Computed values

Within r2SCAN-D4//PBE0-D3(BJ), gaseous [V(OEt)4]2 (remark: a ground state's spin is unsure) is found to have an EBS(MS = 0) − E(S = 1) of 0.6 kJ/mol.